Calculated properties

1. Tl3CsBr4 (space group Pm-3m): r²SCAN+rVV10 total magnetic moment per atom 0.0 μB per atom
2. Ga5AsN6 (space group Cmc21): r²SCAN+rVV10 total magnetic moment per atom 0.0 μB per atom
3. rhombohedral aluminium carbide: r2SCAN total magnetic moment per atom 0.0 μB per atom
4. V2ZnK2O7 (space group P-421m): r²SCAN+U total magnetic moment per atom 0.0 μB per atom
5. Li2NiHfO4 (space group P2/c): r²SCAN+U total magnetic moment per atom 0.0 μB per atom
6. Mn4Sr3BaO12 (space group Im-3m): r²SCAN+U total magnetic moment per atom 0.0 μB per atom
7. FeMgF4 (space group Cmmm): r²SCAN+U (remark: the magnetic order is undecided) total magnetic moment per atom 0.0 μB per atom
8. Ti4C3N (space group R-3m): r2SCAN total magnetic moment per atom 0.0 μB per atom